Calculated properties

## TiW (Pm-3m), -2.4% uniaxial deformation along [111]
PBEsol results
minimum optical phonon frequency ω_min at the Γ point (imaginary modes negative): 255.0 cm^-1

## Ca2BrI3 (P3m1)
SevenNet-l3i5+D3(BJ) (machine-learned potential) results
minimum optical phonon frequency ω_min at the Γ point (imaginary modes negative): 17.05 cm^-1

## ZrMoN2 (C2/m)
PET-MAD-S 1.6 (machine-learned potential) results
minimum optical phonon frequency ω_min at the Γ point (imaginary modes negative): 118.7 cm^-1

## Ga2AlAs3 (P3m1)
PBEsol results
minimum optical phonon frequency ω_min at the Γ point (imaginary modes negative): 56.56 cm^-1